Calculations on Ni (space group #63) with WC (remark: doubtful: it includes the strain energy of another functional's geometry) yield an energy relative to the fcc structure of 221.3 meV/atom.
Calculations on Pt (space group #229) with PBE (remark: doubtful) yield an energy relative to the fcc structure of 103.0 meV/atom.